Computed values

Crystal	Case	Method	Result
product complex of the gas-phase silylation Mo(CH2CHCH2)Cp(CO)2 + SiH4 → Mo(CH2CHCH2)(SiH3)(CO)2 + CpH	singlet	ωB97X-D3(BJ)	interatomic distance R(Mo-C) for the bond cleaved during the reaction 2.22 angstrom; molybdenum-carbon bond order from Mayer analysis for the bond that the reaction breaks 2.31; interatomic distance R(H-Si) for the bond cleaved during the reaction 3.50 angstrom; hydrogen-silicon bond order from Mayer analysis for the bond that the reaction breaks 0.00; d(Mo–Si) for the bond formed by the reaction 2.54 angstrom; Mayer bond order of the Mo–Si bond formed in the reaction 0.69
transition state of the gas-phase silylation Mo(CH2CHCH2)Cp(CO)2 + Si2H6 → Mo(SiH3)Cp(CO)2 + SiH3CH2CHCH2	singlet path	ωB97X-D3(BJ)	bond-breaking Mo···C distance 2.38 angstrom; breaking-bond Mo-C MBO 0.85; Si–Si distance of the bond being broken 2.75 angstrom; MBO of the breaking Si–Si bond 0.27; length of the forming Mo–Si bond 2.45 angstrom; Mayer bond order of the developing molybdenum–silicon bond 0.89